Simulation summary

- FeMnSi (P-62m), (10-10) face, film 10.9 angstroms in thickness: HSEsol magnetic moment 1.84 μ_B/atom
- Ca5MnP4 (Cm), (010) surface, 4.0 Å film: r²SCAN+rVV10 (remark: not the ground state) magnetic moment 0.50 μ_B/atom